Re3N (rhenium nitride) in P-6m2, (11-20)-oriented surface, film thickness 7.0 Å; r²SCAN; surface energy 3.9 J m-2
Gd2O3, (0001) film, about 12 Å thick, with S for the outermost O; WC; largest single-site spin moment (m_max) 6.881 Bohr magnetons
ordered In0.5Al0.5N, (010)-oriented slab, ca. 12 Å thick, in the ordered crystal's own setting, outermost In sites occupied by Y; HSE06@PBE; ionisation energy 3.8 eV
HfPdSi (hafnium palladium silicide) in Pnma, (010)-oriented surface, film thickness 3.9 Å; PET-OMAD-S (machine-learned potential); surface energy 2.2 J m-2
WMoSSe3 in P3m1, neutral S-on-W antisite, 24-atom cell, from the pure elements; rev-vdW-DF2; E_f 4.4 eV
ordered TiGa0.5Al0.5 in Cmmm, neutral vacant Ga site, 32-atom simulation cell, +0.75% equibiaxial strain parallel to (100), a {100} plane of the underlying tetragonal lattice; GGA-PBEsol; average outward movement of the atoms coordinating the defect site -0.005 angstrom; largest host-atom relaxation distance 0.047 angstrom
ordered PbS0.5Se0.5 in P4/nmm, (100)-oriented surface, film thickness 6.4 Å; r²SCAN (remark: doubtful: it includes the strain energy of another functional's geometry); surface energy 0.5 J m-2
Sr2CN2Cl2 in C2/m, (010) surface, 10.6 Å film; GGA-PBEsol; ionisation energy 4.7 eV
A15 V3Si in Pm-3n, Sb substituting for Si, 1 in 8; GGA-PBEsol; electronic density of states near the Fermi level (within about 0.4 eV) 1.198 states/eV per atom
Al2 Ge1 O7 Si1 in Cm, (010)-oriented surface, film thickness 3.9 Å; r²SCAN; surface energy 2.4 J m-2
ZrPtGe2 (zirconium platinum germanide) in Pmn21, (010)-oriented surface, film thickness 12.4 Å; r2SCAN+SOC; electronic density of states near the Fermi level (within about 0.2 eV) 0.381 states/eV per atom
ordered In0.5Ga0.5Se in P-3m1, atomically thin sheet, 3 monolayers; DFT-LDA (remark: doubtful); ionisation energy 5.8 eV
ordered PbSe0.25S0.75 in Pm-3m; GGA-PBE; volume per atom 28 Å³ per atom
anti-Ruddlesden–Popper Ca4Bi2O; SevenNet-0 (machine-learned potential); formation enthalpy -1.5 eV atom⁻¹
Pd-Ni compound PdNi in P-6m2, (11-20)-oriented surface, film thickness 9.3 Å; GGA-PBEsol; net magnetization 0.6 μ_B/atom
Cd1 Mo1 O6 Te1 in P-421m, atomically thin sheet, 1 monolayer; PBE+D3(BJ) (remark: doubtful); reciprocal of the direction-averaged inverse hole effective mass 2.432 m_e
Al3 As3 Ga1 P1 in Amm2; GGA-PBE; theoretical density 3.688 g cm⁻³; mean nearest-neighbour (NN) spacing 2.440 angstrom; lattice parameter a 4.017 angstrom; unit-cell edge length b 8.031 angstrom; c lattice constant 11.34 angstrom; average distance from As to its 4 nearest neighbors 2.473 angstrom
Ga1 In1 N8 Sc4 Y2 in Fmm2; DFT-LDA; effective mass of electrons 0.26 m_e
1T-hafnium disulfide, atomically thin sheet, 1 monolayer; GGA-PBEsol (remark: doubtful: it includes the strain energy of another functional's geometry); formation enthalpy -1.7 eV atom⁻¹
ordered CoAl0.5Ga0.5 in P4/mmm; PET-OMat-S (machine-learned potential); volume per atom 12 Å³ per atom
Al3 As4 Ga3 Sb2 in Cm; PET-OMat-S (machine-learned potential); volume per atom 26 Å³ per atom
Na2PdAs2 (sodium palladium arsenide) in Cmcm, (100)-oriented surface, film thickness 12.0 Å; HSE06@PBE; electron affinity (EA) 2.8 eV
LiAl in R-3m, Hg substituting for Al, under +2% of biaxial strain in the (111) plane, 1 in 16; r2SCAN+D3(BJ); electronic density of states near the Fermi level (within about 0.4 eV) 0.119 states/eV per atom
Sb2Se2Te in R-3m, sheet, 1 layer; WC; theoretical lowest direct band-gap energy E_dir 1.070 eV
CdZnNbVO7 in P1; GGA-PBE; bulk modulus 77 GPa
C1 Si3 in R3m; GFN1-xTB (tight binding) (remark: doubtful: it relaxed to a cell whose proportions differ from the given one's by over 8%); electronic density of states near the Fermi level (within about 0.4 eV) 0.120 states/eV per atom
Ta2NbVN4 (tantalum niobium vanadium nitride) in Cm, neutral vacant Ta site (site 1 of 2), 24-site supercell; GGA-PBE; electronic density of states near the Fermi level (within about 0.4 eV) 0.279 states/eV per atom; spin polarisation near the Fermi level 22.48 %; total spin magnetic moment of the cell 1.289 Bohr magnetons; largest single-site spin moment (m_max) 0.729 Bohr magnetons
As2 Ge2 Te5 in P-3m1, Al-for-Ge substitution, 1 out of 8; RPBE (remark: doubtful: it includes the strain energy of another functional's geometry); substitutional energy -0.2 eV
W3Mo in Cmmm, (010) surface, 8.9 Å film; GGA-PBEsol (remark: doubtful: it includes the strain energy of another functional's geometry); surface energy 3.4 J m-2
indium (In) in Fm-3m; GGA-PBE; electronic density of states near the Fermi level (within about 0.2 eV) 0.441 states/eV per atom; average Fermi velocity 14.40 10⁵ m/s
rutile vanadium dioxide in P42/mnm; GGA-PBE; formation enthalpy -2.3 eV atom⁻¹ [measured: formation enthalpy = -713 kJ/mol (tetragonal)]
ScInO3 (scandium indium oxide) in R3c; GGA-PBEsol; Hill shear modulus 70.82 GPa; modulus of elasticity (Hill average) 187.4 GPa; elastic stiffness c11 296.1 GPa; elastic stiffness c12 155.0 GPa; elastic stiffness c13 119.3 GPa